Computed values

Formula & Space group & Case & Method & Result \\
\hline
In$_3$Au$_2$AgY$_2$Sr & #38 & - & r2SCAN meta-GGA & cell volume per atom 24 Å^3/atom \\
Yb$_2$SiS$_4$ & #11 & - & HSE06 hybrid DFT & calculated smallest direct gap 2.02 eV; calculated band-gap energy (incl. SOC) 1.41 eV; calculated lowest direct energy gap with spin–orbit effects 1.42 eV \\
NiLa$_3$ & #63 & - & r2SCAN meta-GGA & shortest La–Ni bond length 2.88 Å \\
Mn$_4$OF$_6$ & #137 & - & r2SCAN+U & largest sphere-integrated spin magnetisation 4.18 μB; ΔE (lowest non-altermagnetic order minus lowest altermagnetic order) -0.9 meV per magnetic atom \\
Nb$_8$N & #136 & - & r2SCAN meta-GGA & avg. Bader charge (Nb) 0.22 e; avg. Bader charge (N) -1.78 e \\
Zn$_{23}$Sc$_6$Ge & #225 & - & r2SCAN meta-GGA & abs. cross section per particle volume (small sphere in water, 400–700 nm) 14 μm²/μm³; abs. cross section per particle volume (small sphere in water, 700–1350 nm) 4.9 μm²/μm³ \\
Ti$_3$NiS$_6$ & #148 & - & r2SCAN meta-GGA & K/G 1.31; longitudinal sound velocity 5.97 km s⁻¹; transverse wave speed c$_T$ 3.67 km s⁻¹; v$_m$ 4.05 km s⁻¹; Debye temperature T$_D$ 467 K; minimum lattice thermal conductivity 1.1 W/mK \\
Rh$_6$NbMg$_5$ & #65 & - & r2SCAN meta-GGA & principal EFG component V$_{zz}$ at the Nb site -0.81 ×10²¹ V/m²; EFG asymmetry (Nb) 0.27; magnitude of e²qQ/h at the Nb site 6.25 MHz; position of the highest-frequency peak in the niobium NQR spectrum 1.03 MHz \\
AuIr$_2$La$_2$ & #71 & 193Ir nuclear gamma resonance (NGR) spectrum & r2SCAN meta-GGA & δ(Ir) relative to metallic Ir 1.50 mm/s \\
PdTi$_2$P$_2$ & #194 & - & r2SCAN meta-GGA & elastic tensor component C$_{11}$ 234 GPa; elastic tensor component C$_{12}$ 215 GPa; elastic tensor component C$_{13}$ 95.0 GPa; elastic tensor component C$_{33}$ 175 GPa; elastic tensor component C$_{44}$ 69.0 GPa \\
GaTiZr & #129 & - & r2SCAN meta-GGA & plasma energy ħω_p 3.86 eV; v$_F$,rms 4.01 ×10⁵ m/s; ρ$_0$ × λ 13.8 ×10⁻¹⁶ Ω m²; lowest Drude plasma frequency 2.52 eV; ħω_p (max) 4.38 eV; resistivity scaling figure of merit ρλ for the best axis 10.6 ×10⁻¹⁶ Ω m² \\
ZnHf$_4$N$_2$ & #63 & - & r2SCAN meta-GGA & magnitude of e²qQ/h at the N site 0.457 MHz; position of the highest-frequency peak in the nitrogen NQR spectrum 0.437 MHz \\
LaSrKBr$_6$ & #163 & - & r2SCAN+rVV10 & calculated energy band gap 4.5 eV \\
Rh$_6$BaSb$_4$ & #187 & - & r2SCAN meta-GGA & avg. Bader charge (Ba) 1.20 e; avg. Bader charge (Rh) -0.42 e; avg. Bader charge (Sb) 0.33 e \\
NiBaAs & #62 & - & r2SCAN+rVV10 & calculated energy band gap 0.0 eV \\
Ca$_2$LiSiN$_3$ & #14 & - & r2SCAN meta-GGA & electron mass 12° off the [10−1] direction 1.2 mₑ; electron effective mass along the b axis 1.7 mₑ; electron mass 13° off the [101] direction 5.9 mₑ \\